First-principles data

surface reaction MoO₂Cl₂(ads) + Al(ads) → MoO₂Cl(ads) + AlCl(ads) on Mo(111) by optB88-vdW//rev-vdW-DF2 (remark: this method puts whole depositions too far uphill) -> reaction energy E_rxn, non-interacting separate adsorbates -0.33 eV
the reaction CH3CHC* → CH2CHC* + H* on Ru(0001) by RPBE//rev-vdW-DF2 (remark: not checked against measurements) -> reaction energy E_rxn, non-interacting separate adsorbates 0.11 eV
amorphous SiO2 with 4.1 OH per nm², reaction O-[C3H9Si]* + MoCp2H2 → O-MoH(C5H5)2* + [C3H9Si]H (MoCp2H2 = bis(cyclopentadienyl)dihydridomolybdenum) at a full inhibitor layer of (dimethylamino)trimethylsilane (bound by SiMe3(NMe2) + H* → SiC3H9* + C2H7N; 2.8 per nm²), less one molecule per cell,, 1.45 nm² cell by optB88-vdW//r2SCAN+rVV10 (remark: not checked against measurements; one patch of a glass that a learned potential made; the slab has a lower form) -> E(adsorbed products) − E(separated reactants) 0.49 eV, ΔEr for non-interacting reactants going to non-interacting products 1.36 eV